DFT results

Formula & Space group & Case & Theory & Result \\
\hline
KErO$_2$ & #166 & - & HSE06 hybrid DFT & ion-clamped dielectric constant 3.20; refractive index (RI) 1.79; double refraction 0.117; reflectance in the transparent region below the gap 0.080; high-frequency polarizability α$_∞$ 6.29 Å³ per formula unit \\
shandite Co$_3$InSnS$_2$ & - & - & r2SCAN meta-GGA & lattice dilation term of the bandgap temperature coefficient at 300 K 0.05 meV/K; lattice expansion contribution to the zero-point renormalization of the band gap 6 meV; thermal expansion contribution to the band gap renormalization at 300 K (including zero-point expansion) 17 meV \\
MoCr$_2$Si$_6$ & #21 & 300 K & r2SCAN meta-GGA & a-axis lattice thermal conductivity 18 W/mK; lattice thermal conductivity along [010] 19 W/mK; c-axis lattice thermal conductivity 22 W/mK \\
K$_2$Ge(IO$_3$)$_6$ & #148 & 600 K & r2SCAN meta-GGA & lattice thermal conductivity 1.1 W/mK; monoisotopic lattice thermal conductivity 1.1 W/mK; lattice thermal conductivity κ$_L$ for 100 nm grains 1.0 W/mK; thermal diffusivity α (lattice only) 0.43 mm²/s; volumetric specific heat at constant volume 2.52 MJ/(m³ K); heat-capacity-weighted anharmonic phonon linewidth as a percentage of frequency 5.6 \\